DFT results

Task: estimate the HSE result for the complex formed by Cl on the O site and N on the O site in sapphire (Al2O3) (most stable configuration of each charge state) (remark: not checked against measurements).
Answer: formation energy change ΔE_form of the defect in charge state 0 for a -1.5% hydrostatic change in cell volume 338 meV, formation energy change ΔE_form of the defect in charge state 0 for a +1.5% hydrostatic change in cell volume -330 meV, formation energy at -2% (001) biaxial strain relative to the unstrained crystal, q = 0 711 meV, formation energy at +2% (001) biaxial strain relative to the unstrained crystal, q = 0 -686 meV, change in defect formation energy at -1% strain under uniaxial stress along [100] for charge state 0, most favorable orientation 106 meV and change in defect formation energy at +1% strain under uniaxial stress along [100] for charge state 0, most favorable orientation -137 meV